Simulation summary

HSE06 predicts that a (001)-oriented surface of orthorhombic CaBr2 (4.3 Å film) has a theoretical direct gap E_g,dir of 6.033 eV.
HSE06@PBE predicts that a sheet of BiSb3Se3Te3 (Cm) (2 layers) has a theoretical direct gap E_g,dir of 0.614 eV.
PBEsol gives a (110)-oriented surface of cubic LiAlF4 (P-43m, No. 215) (11.7 Å film) a theoretical direct gap E_g,dir of 6.563 eV.
LAK gives a (111)-oriented surface of cubic Na2S (15.1 Å film) a theoretical direct gap E_g,dir of 3.037 eV.